Simulation summary

* PtCuZn2 (Fm-3m), (111) surface: r2SCAN+rVV10 E_surf 1.6 J m⁻²
* LiHTeO₄ (Pc), (100)-oriented surface: r2SCAN+D4 E_surf 0.6 J m⁻²
* Be₂₇TeS₂₆ (F4̄3m), (110)-oriented surface: r2SCAN E_surf 0.7 J m⁻²
* Hg4CdSe5 (I-4m2), (001) surface: r2SCAN+rVV10 E_surf 0.3 J m⁻²
* CsLa3SnTe3 (P21/m), (11-3) surface: r2SCAN E_surf 0.4 J m⁻²
* TiTaFeCoAs₂ (Pmn2₁), (101)-oriented surface, ISPIN = 1: r2SCAN (remark: may be polar) E_surf 2.2 J m⁻²
* Zr₂W₃Re (P4₃32), (210)-oriented surface: r2SCAN E_surf 3.3 J m⁻²
* V₂TcSi (F4̄3m), (331)-oriented surface: PBEsol E_surf 2.6 J m⁻²
* Pt14AlGe (P4/mmm), (100) surface: r2SCAN E_surf 1.8 J m⁻²
* LiLaPd₆B (F4̄3m), (331)-oriented surface: r2SCAN E_surf 1.4 J m⁻²
* LaY₅W₄Sb₂O₂₄ (P2), (100)-oriented surface: PBEsol E_surf 0.8 J m⁻²
* BaPbHf₂O₆ (Fm3̄m), (210)-oriented surface: r2SCAN E_surf 1.3 J m⁻²
* CuSi₂P₃ (Imm2), (010)-oriented surface: r2SCAN E_surf 0.9 J m⁻²
* β1-Cu₃Al (Fm3̄m), (110)-oriented surface: r2SCAN E_surf 1.6 J m⁻²
* CsTi₂TaS₆ (P6̄c2), (112̄4)-oriented surface: r2SCAN E_surf 0.3 J m⁻²
* Ta2Co2GeSi (P21/m), (013) surface, no spin: r2SCAN E_surf 2.6 J m⁻²
* Ba₂Pd₃PtTl₂In₂ (P4̄m2), (111)-oriented surface: r2SCAN E_surf 0.8 J m⁻²
* Ga₇Al₈SbAs₁₆ (R3m), (011̄5)-oriented surface: r2SCAN E_surf 0.7 J m⁻²
* Ti2MoFe (Fm-3m), (311) surface: r2SCAN E_surf 2.3 J m⁻²
* silica sodalite (SiO2) (Im-3m), (332) surface: r2SCAN E_surf 1.4 J m⁻²; vs experiment: SiO2 (amorphous): mean surface energy 0.259 J/m² (296 K, surface in air, HF solution calorimetry)
* Na₂W₂O₇ (disodium ditungstate) (Cmce), (021)-oriented surface: r2SCAN E_surf 0.6 J m⁻²
* La6(NH2)2As5 (P21/c), (100) surface: r2SCAN+D4 E_surf 0.1 J m⁻²
* TiWN3 (Cmcm), (001) surface: r2SCAN E_surf 1.0 J m⁻²
* SrNiGa₂Ge (I4mm), (101)-oriented surface, ISPIN = 1: r2SCAN E_surf 1.0 J m⁻²